{"compound": "HfAuAl", "space_group": "F-43m", "method": "GGA-PBE", "V/N [Å3/atom]": 20.7}
{"compound": "KPdIO5", "space_group": "Imma", "method": "r²SCAN+rVV10", "V/N [Å3/atom]": 14.0}
{"compound": "Na3TeF", "space_group": "Pm-3m", "method": "GGA-PBE", "V/N [Å3/atom]": 21.2}
{"compound": "Rb2AgCeF6", "space_group": "Fm-3m", "method": "r²SCAN+U", "V/N [Å3/atom]": 20.4}